DFT results

TPSS predicts that Fe$_3$Co$_4$Ni$_5$ (#25) has a density of states within about 0.4 eV of the Fermi level of 0.808 states/eV per atom, a spin polarisation near the Fermi level of -46.41 % and a largest spin moment on one atom of 2.739 μB. r2SCAN+rVV10 gives NbTaW4CN5 (Pm) a density of states within about 0.4 eV of the Fermi level of 0.353 states/eV per atom. HSE06 gives Ni4Cu5Sn3 (P3m1) a density of states within about 0.4 eV of the Fermi level of 0.327 states/eV per atom. r²SCAN gives Sn$_8$GePb$_7$ (#81) (-2.4% biaxial strain parallel to (110)) a density of states within about 0.4 eV of the Fermi level of 0.163 states/eV per atom and a mean in-plane stress, positive in tension of -1.624 GPa. HSE12s+SOC predicts that Sc$_6$Bi$_2$SbTe$_3$ (#12) (-3% biaxial strain parallel to (001)) has a density of states within about 0.4 eV of the Fermi level of 0.442 states/eV per atom. HSE06 gives Co$_2$Pt$_2$Ni$_3$Al$_7$ (#123) (+2% biaxial strain parallel to (001)) (remark: doubtful: the cells may be in different spin or electronic states, so their differences needn't come from the stated change) a density of states within about 0.4 eV of the Fermi level of 0.270 states/eV per atom, an energy relative to the unstrained cell of -43.06 meV/atom and a mean in-plane stress, positive in tension of -1.151 GPa. r²SCAN gives ZrNbPt$_{12}$Sb$_2$ (#139) a density of states within about 0.4 eV of the Fermi level of 0.585 states/eV per atom, a shear modulus (Hill average) of 55.23 GPa, a Young's modulus (Hill average) of 152.8 GPa, an elastic constant C11 of 271.6 GPa, an elastic constant C12 of 189.3 GPa and an elastic constant C13 of 186.3 GPa. optB88-vdW gives Ba3Cu6SiGe2 (C2/m) (+2.25% biaxial strain in the (001) plane) a density of states within about 0.4 eV of the Fermi level of 0.409 states/eV per atom. GGA-PBEsol predicts that Y$_4$IrNi$_3$ (#139) has a density of states within about 0.4 eV of the Fermi level of 0.616 states/eV per atom, a shear modulus (Hill average) of 39.94 GPa, a Young's modulus (Hill average) of 106.3 GPa, an elastic constant C11 of 159.5 GPa, an elastic constant C12 of 78.84 GPa and an elastic constant C13 of 76.86 GPa. GGA-PBEsol predicts that TaNb$_5$W$_4$Al$_2$ (#107) has a density of states within about 0.4 eV of the Fermi level of 0.609 states/eV per atom. GGA-PBEsol predicts that VTi$_2$Si$_3$C$_6$ (#156) (+2% strain applied along the [11$\bar{2}$0] axis) has a density of states within about 0.4 eV of the Fermi level of 0.317 states/eV per atom, an energy relative to the unstrained cell of 3.985 meV/atom and a uniaxial stress, positive in tension of 5.604 GPa. HSE06 predicts that Co$_2$Ag$_2$CuIr (#12) has a density of states within about 0.4 eV of the Fermi level of 0.298 states/eV per atom, a spin polarisation near the Fermi level of -21.74 % and a largest spin moment on one atom of 2.308 μB. r2SCAN+SOC predicts that MgPdGa (#14) has a density of states within about 0.4 eV of the Fermi level of 0.268 states/eV per atom. HSE06 gives Fe$_6$C$_3$N$_2$ (#166) (at 4 GPa) a density of states within about 0.4 eV of the Fermi level of 0.252 states/eV per atom. PBEsol+SOC predicts that CoRu$_5$Sn$_6$ (#12) (-1.2% biaxial strain parallel to (001)) has a density of states within about 0.4 eV of the Fermi level of 1.047 states/eV per atom, a largest spin moment on one atom of 1.122 μB and a largest orbital moment on one atom, in size of 0.105 μB. rMS-RPBEl predicts that DyPtSb (#119) (+2% strain applied along the [001] axis) has a density of states within about 0.4 eV of the Fermi level of 1.348 states/eV per atom and a largest spin moment on one atom of 4.643 μB. GGA-PBEsol predicts that SnCd$_5$SeTe$_5$ (#6) (lattice fixed to that of SnGe$_5$SeTe$_5$) has a density of states within about 0.4 eV of the Fermi level of 0.257 states/eV per atom. GFN1-xTB (tight binding) gives Nb$_3$SnS$_5$Se$_3$ (#156) (at 1.5 GPa) a density of states within about 0.4 eV of the Fermi level of 0.860 states/eV per atom. optPBE-vdW gives CoIrPt$_4$Al$_8$ (#12) (-1.6% biaxial strain parallel to (010)) a density of states within about 0.4 eV of the Fermi level of 0.195 states/eV per atom. GGA-PBEsol predicts that Zr$_6$MnAu (#65) has a density of states within about 0.4 eV of the Fermi level of 1.029 states/eV per atom and an energy relative to the I4/mmm order of -44.20 meV/atom. r²SCAN gives Mg$_2$ScNi$_9$ (#166) ((0001) in-plane biaxial strain of +2%, no out-of-plane cell relaxation) a density of states within about 0.4 eV of the Fermi level of 0.917 states/eV per atom, a spin polarisation near the Fermi level of -41.93 %, a largest spin moment on one atom of 0.406 μB, an energy relative to the unstrained cell of 10.44 meV/atom and a mean in-plane stress, positive in tension of 6.545 GPa. r²SCAN gives WMo$_{10}$ (#12) a density of states within about 0.4 eV of the Fermi level of 0.589 states/eV per atom. r²SCAN gives W$_3$Ti$_2$Si$_2$C$_7$ (#160) (-1% strain applied along the [0001] axis) a density of states within about 0.4 eV of the Fermi level of 0.370 states/eV per atom, an energy relative to the unstrained cell of 0.957 meV/atom and a uniaxial stress, positive in tension of -2.696 GPa. GGA-PBEsol predicts that MgHg$_2$Hf$_3$Ti$_3$Ag$_3$ (#35) (under uniaxial strain of +1% in the [010] direction, other dimensions fixed) has a density of states within about 0.4 eV of the Fermi level of 0.639 states/eV per atom, an energy relative to the unstrained cell of 0.735 meV/atom and a uniaxial stress, positive in tension of 1.380 GPa.